Computed values

r2SCANh predicts that GaO (gallium(II) oxide) in Imm2, no. 44 has a calculated minimum direct band gap of 2.82 eV, a calculated band-gap energy (incl. SOC) of 2.82 eV, a mass density of 4.68 g/cc and a formation energy with respect to competing phases of 37 meV atom⁻¹. PBEsol gives NiAs-type titanium monosulphide(21-30) surface a surface energy of 1.46 J/m^2. r2SCAN predicts that Ir2In3 in P-3m1 has a modulus of rigidity of 54 GPa and an elastic modulus (E) of 145 GPa. rev-vdW-DF2 predicts that Bi4AsSe7 in P-3m1 has a formation enthalpy of -0.28 eV per atom. r2SCAN+rVV10 gives the (10-1) surface of Bi2NiMnO6 in P21/c a valence band maximum below the vacuum level of 5.28 eV. r2SCAN predicts that ScCu3Ga2(11-20) surface in P63/mmc, no. 194 has a work function Φ of 4.32 eV. Measurements on MgAl2O4 (Fd-3m) find a refractive index of 1.72 (spinel, visible light). r2SCAN, of the electrons alone, at long wavelengths gives normal spinel magnesium aluminium oxide a birefringence magnitude of 0.000 and a refractive index of 1.704. strained cells' stresses (r2SCAN) predicts that CaPb2O3 in Pnma, no. 62 has a P-wave modulus M as provided to AMSET of 52 GPa.